PBE0-D3(BJ)//ωB97X-D3(BJ) run on gas-phase dissociation Hf(OMe)4(py) → Hf(OMe)4 + pyridine, py: pyridine (remark: not checked against measurements) finished: bond dissociation energy at 0 K = 0.62 eV
B2GP-PLYP-D3(BJ)//ωB97X-D3(BJ) run on gas-phase dissociation MnCp(CO)(NH3) → MnCp(NH3) + CO (remark: not checked against measurements; a ground state's spin is unsure; spin-contaminated) finished: bond dissociation energy at 0 K = 0.63 eV
CCSD(T)//ωB97X-D3(BJ) run on gas-phase dissociation Mg(NH2)(NHtBu) → Mg(NHtBu) + NH2 (remark: not checked against measurements) finished: bond dissociation energy at 0 K = 3.64 eV
r2SCAN-D4//ωB97X-D3(BJ) run on the gas-phase dissociation ScH(NEtMe)2 → Sc(NEtMe)2 + H (remark: not checked against measurements) finished: bond dissociation energy at 0 K = 3.06 eV